Simulation summary

amorphous SiO2 with 4.1 OH/nm², tricarbonyl(1,3-cyclohexadiene)ruthenium adsorbed on a full inhibitor layer of acetic acid (bound by AcOH + OH* → C2H3O2* + H2O; 3.4 per nm²), cell footprint 1.45 nm², gas pressure set to 10 Pa by transition-state theory on optB88-vdW//r2SCAN+rVV10 (remark: not checked against measurements; one patch of a glass that a learned potential made; the slab has a lower form; with estimated vibrations) → log10 of the equilibrium fractional coverage by the intact molecule at 250 °C, ignoring reactions -6.0